First-principles data

According to r²SCAN, Ta$_2$NbWC$_4$ (#187) (-1% isotropic strain within the (0001) plane) has a lattice constant a of 2.983 Å, a lattice constant c of 11.49 Å, a density of 12.87 g/cm³, a mean distance to the nearest neighbour of 2.222 Å, a shortest distance from C to its first shell of neighbours of 2.199 Å and a longest distance from C to its first shell of neighbours of 2.285 Å. According to GGA-PBE, AuPdGa$_2$ (#225) has a density of 11.31 g/cm³, a mean distance to the nearest neighbour of 2.764 Å, a lattice constant a of 6.382 Å and a mean distance from the Pd site to its 8 nearest neighbours of 2.764 Å.